Simulation summary

According to r²SCAN+rVV10, Hg$_7$Se$_5$Te$_2$ (R-3m, rhombohedral) (remark: doubtful) has a density of states within about 0.4 eV of the Fermi level of 0.385 states/eV per atom.